First-principles data

MACE-MPA-0 (machine-learned potential) gives MgSbSe2I (space group C2/m) an average volume per atom of 28.9 Å³ per atom.
PBEsol predicts that AgAuIn2Bi2 (space group F222) has a near-Fermi-level density of states (DOS, window half-width ≈ 0.2 eV) of 0.385 states/eV per atom.
PBEsol predicts that Au2Se (space group P-3m1) has a near-Fermi-level density of states (DOS, window half-width ≈ 0.2 eV) of 0.528 states/eV per atom and a mean Fermi speed of 9.004 10⁵ m/s.
PBEsol predicts that tetragonal IrPtLaGe₂ (space group I4̄m2) has a second-order elastic constant C33 of 211.7 GPa, a second-order elastic constant C44 of 80.56 GPa, a Drude ħω_p (rms average over x, y and z) of 3.620 eV, a Drude ħω_p (ab-plane component) of 3.212 eV, an ωp ∥ c of 4.323 eV and a (ρλ)_avg over directions of 16.51 10⁻¹⁶ Ω m².
r2SCAN predicts that TiAl3-type Pd₃Ta (uniaxially strained by +3.6% along [100], zero transverse strain) has a near-Fermi-level density of states (DOS, window half-width ≈ 0.2 eV) of 0.361 states/eV per atom, a mean Fermi speed of 5.363 10⁵ m/s, a strain energy of 17.72 meV/atom and a tension-positive uniaxial stress of 9.913 GPa.
DD-r²SCANH gives monoclinic IBr (space group P2₁/c) (under 1 GPa) a calculated bandgap of 1.98 eV.
HSE06 gives LaCu2InO4 (space group P-3m1) (+1.5% biaxial strain in the (0001) plane) a lowest zone-center optical phonon frequency (negative if imaginary) of 32.50 1/cm.
EAM (force field) predicts that Co2FeAl (space group Fm-3m) (+1.5% uniaxial strain along [111]) has a lowest zone-center optical phonon frequency (negative if imaginary) of 183.0 1/cm.
PET-OMAD-S (machine-learned potential) predicts that rhombohedral Al₃GaSbAs₃ (space group R3m) (-1.2% axial strain in the [11̄00] direction) has an average volume per atom of 24.1 Å³ per atom.
PBEsol predicts that tetragonal GaInCuLiTe₄ (space group I4̄) has an average volume per atom of 29.2 Å³ per atom.
SOGGA11-X gives triclinic Al₂MgSeS₂Te (space group P1) a calculated Eg (direct) of 5.079 eV.
r²SCAN+D3(BJ) predicts that BSe (space group R-3m) has an average volume per atom of 16.2 Å³ per atom.